Interstitial K in tetragonal PbTiO3 [P4mm] was studied in r2SCAN, where its potassium Bader net charge at a total defect charge of +1 equals 0.73 e. Within ωB97M-V/SMD//B3LYP-D4, HF-induced splitting of Si(GeH3)(SiH3)(OH)-GeH3 (SiGe model cluster) at its Si–Ge bond under aqueous conditions (3 extra explicit H2O, [etchant] = 1 M, associative pathway) (remark: this method missed its lab check) is found to have a ΔEel(separated reactants → reactant complex) of -34.5 kJ mol⁻¹, a ΔE_elec of TS1 (Si–F formation, 2 H transfers) vs. separated reactants of -0.4 kJ mol⁻¹, an electronic energy of the first intermediate (adduct) relative to the separated reactants of -6.3 kJ mol⁻¹, a ΔE_elec of the Si–Ge bond-breaking transition state TS2 vs. separated reactants of 16.0 kJ mol⁻¹, a relative electronic energy of the second intermediate (bond cleaved, new group at the center, separated reactants set to zero) of 12.2 kJ mol⁻¹ and an electronic energy change from the separate reactants to transition state 3 (2 hydrogen transfers) of 24.0 kJ mol⁻¹. Within r2SCAN ΔSCF on r2SCAN+rVV10 geometries, a C atom (in C2H6In; bonded to 3 H and In; one of 2 alike) of reacted InMe3 (split into C2H6In (on Ge) and CH3 (on Ge)) on Ge(100)-(2×1), with one H on each dimer atom (coverage 0.78 per nm²) (remark: its lab check passed, but had no case like this; other products may be lower) is found to have a C 1s binding energy (referenced to the vacuum level of the adsorbate-free surface, calibrated to one measured line) of 288.43 eV. Ta substituting for Al at the Σ5 (310)[001] symmetric tilt grain boundary in CsCl-type IrAl (one solute atom per 0.85 nm²) was studied in r2SCAN (remark: not checked against measurements), where its change in Griffith work of interfacial separation per solute atom (Rice-Wang, negative if embrittling), solute kept at the site where cleavage finds it equals 1.01 eV, its change in the Griffith work of interfacial separation due to the solute (solute left at the site where cleavage finds it) equals 0.19 J/m² and its FS segregation energy of the solute from a substitutional site in bulk IrAl, solute remaining at the site exposed by cleavage (negative = bound) equals -0.68 eV. The reaction Si-C + HCl → Si-Cl + H-C of one molecule with one Si-C bond in amorphous Si42C10O64 cell representing H-free SiOC with 9 at.% C (at one 1.97 Å bond picked for a low transition state, with the attacked Si bonded to 2 O and 2 C, and the leaving C to 4 Si at angles of 84°, 104° and 129° to the bond, with the molecule beside it, before it reacts) was studied in r2SCAN+rVV10 (remark: the glass is a bond-switching model), where its distance between the attacked Si and the leaving C equals 1.98 Å, its Si–Cl_mol distance at the attacked Si equals 3.97 Å, its distance between the attacking molecule's chlorine and the transferring hydrogen equals 1.29 Å and its leaving C–transferred H separation equals 4.14 Å. Interstitial fluorine in Nb [Im-3m, no. 229] (most favorable position, F 6-fold coordinated by Nb) was studied in r2SCAN, where its shortest F-Nb interatomic distance equals 2.12 Å and its distance from F to the nearest ideal Nb lattice site equals 1.66 Å. Within HSE06, a boron-on-silicon substitution next to a phosphorus-on-silicon substitution in sinoite (Si2N2O) (charge -1, spin 1/2, about C1 symmetry, nucleus: Si with 1 O at 1.63 Å and 3 N at 1.71 to 1.73 Å, 4.65 Å from the atom with the most spin) (remark: this charge is never the stable one; the isotropic part lacks core polarization) is found to have a ²⁹Si principal hyperfine coupling constant (smallest in magnitude) of -12.4 MHz, a median-magnitude eigenvalue of A(²⁹Si) of -12.6 MHz and a ²⁹Si principal hyperfine coupling constant of largest magnitude of -16.5 MHz. ZnS [F-43m] (in shear on (111) along [11-2], other stresses relaxed) was studied in r2SCAN, where its shear-induced dilatation at 42% shear strain equals -5.3 %, its shear-induced dilatation at 45.5% shear strain equals -6.0 %, its shear-induced dilatation at 49% shear strain equals -6.8 %, its shear-induced dilatation at 52.5% shear strain equals -7.7 %, its shear-induced dilatation at 56% shear strain equals -8.6 % and its shear-induced dilatation at 59.5% shear strain equals -10.0 %. Within LDA, sphalerite-type Al0.67Sc0.33N with P on 4.17% of the anion positions (0 GPa, Al32Sc16P2N46 quasirandom supercell, single configuration) (remark: not checked against measurements) is found to have an a-axis length of 4.537 Å. Si3H8* → SiH3SiHSiH3* + H* on the Si-terminated NbSi2(10-12) surface with 7.8 CH3O/nm² preadsorbed (cell cross-section 1.53 nm^2) was studied in RPBE//rev-vdW-DF2 (remark: the surface itself rearranges; the barrier may be too low, as DFT didn't follow the whole path), where its apparent activation barrier, referenced to the gas-phase reactant equals 2.75 eV. migration of Sn atoms through the bulk molybdenum lattice was studied in PBEsol (remark: the same calculation in r2SCAN missed its lab check), where its activation energy for diffusion (including any defect formation energy) equals 3.99 eV. Within HSE06 ΔSCF on r2SCAN+rVV10 geometries, a Xe atom (no bond to the surface) of reacted XeF2 (split into Xe (with no bond to the surface) and 2 × F (on Hf)) on aminated monoclinic HfO2(001), with 3.8 bridging NH2 and 3.8 bridging OH per nm² (coverage 0.95 per nm²) (remark: not checked against measurements; the surface is metastable, as it has a lower form; other products may be lower) is found to have a Xe 3d5/2 XPS peak shift in binding energy, referenced to Xe with 2 bonded F neighbours in XeF2 vapour of -4.89 eV. the initial complex formed between Ti(NH2)Br3 and NH3 in the gas phase before protolytic cleavage to Ti(NH2)2Br2 and HBr (multiplicity = 1) was studied in r2SCAN-D4//ωB97X-D3(BJ) (remark: not checked against measurements), where its relative enthalpy ΔH at 298 K (isolated reactants taken as zero) equals -64.0 kJ mol⁻¹. Within r2SCAN, a fluorine-on-carbon substitution next to a nitrogen-on-carbon substitution in 4H-SiC (4H polytype, charge -1, C1 symmetry, atom: the defect's F, with 2 Si as neighbours) is found to have an on-site IFC along the stiffest principal axis (rest of the lattice fixed) of 28.0 eV/Å², a second-largest eigenvalue of the single-atom Hessian (all other atoms frozen) of 10.8 eV/Å² and an on-site IFC (softest axis, other atoms fixed) of 4.55 eV/Å². The reaction C5H5* → C5H4* + H* (ligand's decomposition on a metal; following CpH → C5H5* + H) on clean (110) surface of Ta (periodic surface cell, 1.23 nm²) was studied in r2SCAN+rVV10, where its Bader charge on the reacting H atom in the transition state equals -0.14 e. Within ωB97M-V/SMD//B3LYP-D4, the aqueous SiF3-Ge(GeH3)3 + OH⁻ reaction (Si–Ge cleavage, SiGe cluster model) (3 extra explicit H2O, [etchant] = 1 M, associative pathway) (remark: this method missed its lab check) is found to have an electronic energy of the first intermediate (adduct) relative to the separated reactants of -149.2 kJ mol⁻¹, a ΔE_elec of the Si–Ge bond-breaking transition state TS2 vs. separated reactants of -115.6 kJ mol⁻¹, a relative electronic energy of the second intermediate (bond cleaved, new group at the center, separated reactants set to zero) of -124.3 kJ mol⁻¹, an electronic energy of transition state 3, where the silicon–oxygen bond forms, relative to infinitely separated reactants of -117.7 kJ mol⁻¹, a ΔEel of INT3 relative to the separated reactants, bond broken and new group on the center of -140.2 kJ mol⁻¹ and an electronic energy ΔE of transition state 4 (H transfer) with respect to the free reactants of -129.4 kJ mol⁻¹. the reaction Co(Me-amd)2* → Co(Me-amd)* + Me-amd* on Si-terminated CoSi2(111) precovered with 2.0 Me-amd per nm² (1.49 nm² cell, Me-amd: N,N'-dimethylacetamidinate) was studied in harmonic transition-state theory on RPBE//rev-vdW-DF2 (remark: the layer rearranges into a higher form than its reference, and a lower one may exist; no saddle was found on the path; may be too fast, as any rise to the separated fragments isn't counted; the reactant is unbound in this method, so this means little), where its log₁₀ of the forward rate constant kf (s⁻¹) at 200 °C equals 10.8, its log₁₀ of the forward rate constant kf (s⁻¹) at 300 °C equals 11.2 and its log₁₀ of the forward rate constant kf (s⁻¹) at 400 °C equals 11.5. 2H-MoS2 (P63/mmc) with Re on 4.17% of the Mo sites (7.7×10²⁰ cm⁻³) (bulk layered crystal, periodic array of neutral dopants, at the undoped r2SCAN+rVV10 lattice, no spin-orbit coupling) was studied in LAK on r2SCAN+rVV10 geometries (remark: not checked against measurements; the sampled k-points may miss some valleys), where its Fermi energy measured from the bottom of the conduction band in the dopant-free host with as many added electrons and a uniform neutralizing background equals 0.092 eV. Within RPA@PBEsol//r2SCAN+rVV10, the reaction HF(g) → HF(surface, split or whole) on originally bare (1-102) face of alpha-Al2O3 after uptake of 8.2 HF molecules per square nanometer (1.22 nm^2 surface supercell) (remark: not checked against measurements) is found to have a coverage-averaged reaction energy, 0 → this coverage of -2.04 eV. Within r2SCAN on r2SCAN+rVV10 geometries, the adsorbed product of the step O-Y(C5H5)2* + O3 → O-Y(C5H5)(C5H5O3)* (earlier: YCp3 binds at O-H and loses Cp as CpH) on α-cristobalite SiO2(101) surface with 4.9 single silanol groups per nm² (adsorbate coverage of 0.61 per nm²) (remark: the product may have lower forms) is found to have a vacuum level (VL) shift due to the adsorbate, referenced to the adsorbate-free surface of -0.09 eV. Within RPBE//r2SCAN+rVV10, the reaction HfH4* → Hf vacancy + HfH4(g) at a top Hf atom (originally bonded to 6 F) on amorphous HfF4 (1.39 nm² cell) (remark: not checked against measurements; includes a rearrangement of the surface; one site of one small amorphous model) is found to have an energy to desorb the etch product of 2.71 eV. Within r2SCAN on HSE06 geometries, a zirconium-on-aluminum substitution next to a zirconium-on-aluminum substitution in wurtzite AlN [P6_3mc, no. 186] (charge -1, spin 1/2, about Cs symmetry, nucleus: Al with 4 N at 1.87 to 1.89 Å, 2.82 Å from the atom with the most spin, mean of 2 alike) is found to have a ²⁷Al CQ of -3.27 MHz and an atomic spin population (Voronoi partitioning) of 0.049 electrons. Within PBEsol ΔSCF on r2SCAN+rVV10 geometries, a C atom (in C2H5O; bonded to 2 H, O and C) of reacted Si(OEt)4 (split into C6H15FO3Si (with F from the slab, with no bond to the surface) and C2H5O (on Si)) on F-covered Si(100)-p(2×1) with all dimers doubly occupied (one F per dimer Si) (adsorbate coverage of 0.85 per nm²) (remark: its lab check passed, but had no case like this; other products may be lower) is found to have a C 1s binding energy (referenced to the vacuum level of the adsorbate-free surface, calibrated to one measured line) of 291.69 eV. The etch step CCl4(g) → CCl3 (near the surface, with no covalent bond to it) + Cl (on 1 Sn), where the CCl3 is held as a cation (CCl4 breaking its C-Cl bond) on bare rutile SnO2(110) (1.29 nm² cell) was studied in RPBE//r2SCAN+rVV10 (remark: not checked against measurements; sensitive to the slab's thickness), where its pre-reaction adsorption energy (negative = favorable) equals 0.34 eV.